Calculated properties

H adatom on PF3-precovered, Si-terminated Mo3Si(110) (3.7 PF3 per nm²), 1.35 nm² cell | rev-vdW-DF2 | net Bader charge of the adsorbate -0.28 e | adsorption-induced work function change 0.03 eV | highest harmonic vibrational frequency of the adsorbate 1791 cm-1
AlH3(N(CH3)3) adsorbed on Mo(110) precovered with 2.3 (Cp) per nm², 1.75 nm² cell | rev-vdW-DF2 (remark: it may split as it lands) | net Bader charge of the adsorbate -0.03 e | adsorption-induced work function change -0.70 eV | highest harmonic vibrational frequency of the adsorbate 3046 cm-1
CO on the (0001) surface of low quartz, α-SiO2, with 9.7 F per nm², coverage 0.70 per nm², intact | r2SCAN+rVV10 | net Bader charge of the adsorbate 0.02 e | adsorption-induced vacuum level shift -0.05 eV
RuCl4 on CH3-precovered Ru(0001) (5.9 CH3/nm²), 1.02 nm² cell | rev-vdW-DF2 | net Bader charge of the adsorbate -0.99 e | adsorption-induced work function change 1.61 eV | highest harmonic vibrational frequency of the adsorbate 376 cm-1
(C5H5)Hf[N(CH3)2]3 adsorbed on a bare W(110) slab, coverage 0.88 per nm², intact | r2SCAN+rVV10 (remark: partly dissociated, with a bond stretched by over 18%) | net Bader charge of the adsorbate -1.15 e | work function change upon adsorption -1.50 eV
CF4 on GaN(0001), top Ga atoms three-quarters NH2-terminated and one-quarter NH3-terminated, coverage 0.95 per nm², intact | r2SCAN+rVV10 (remark: the slab has an unscreened polarization field) | net Bader charge of the adsorbate -0.02 e | adsorption-induced vacuum level shift 0.00 eV
SiI2N(CH3)2 on a C54 TiSi2(131) surface terminated by both Si and Ti atoms (indexed with a < b < c) | rev-vdW-DF2 (remark: an adsorbate has partly split; some starts fell apart, so it may be short-lived) | net Bader charge of the adsorbate -0.71 e | work-function difference between the surface with and without the adsorbate, one adsorbate per 1.11 nm² 0.13 eV | highest harmonic vibrational frequency of the adsorbate 3048 cm-1
CCHCHC on N-precovered Ir(111) (3.9 N/nm²), 1.03 nm² cell | rev-vdW-DF2 | net Bader charge of the adsorbate -0.61 e | adsorption-induced work function change -0.57 eV | highest harmonic vibrational frequency of the adsorbate 3079 cm-1
CHCO(ads) on RuAl(110) with Al/Ru termination | rev-vdW-DF2 | net Bader charge of the adsorbate -1.53 e | work-function difference between the surface with and without the adsorbate, one adsorbate per 1.01 nm² 0.07 eV | highest harmonic vibrational frequency of the adsorbate 3026 cm-1
Al(CH3CH(CH2)CH3)(N(CH3)2) adsorbed on Al-terminated D023-ZrAl3(110) | rev-vdW-DF2 | net Bader charge of the adsorbate -0.49 e | work-function difference between the surface with and without the adsorbate, one adsorbate per 1.47 nm² -0.30 eV | highest harmonic vibrational frequency of the adsorbate 2988 cm-1
pyridine adsorbed on bare anatase TiO2(001), coverage 0.78 per nm², intact | r2SCAN+rVV10 (remark: the real surface's reconstruction is left out; the surface is metastable, as it has a lower form; a bond of the surface opens) | net Bader charge of the adsorbate 0.13 e | adsorption-induced vacuum level shift -0.69 eV